Computed values

At the RPBE ΔSCF on r2SCAN+rVV10 geometries level, a surface Cu atom (bonded to 8 Cu, and to N of the adsorbate; 0.1 Å above the adsorbate-free surface's top heavy atom) beside reacted N2O (split into N2 (on Cu) and O (on Cu)) on Cu(100) (clean surface) (coverage = 0.99/nm2) (remark: other products may be lower) shows a Cu 2p3/2 binding energy (referenced to the Fermi level, calibrated to one measured line) of 932.82 eV and a ΔBE(Cu 2p3/2) vs. the substrate peak of 0.01 eV.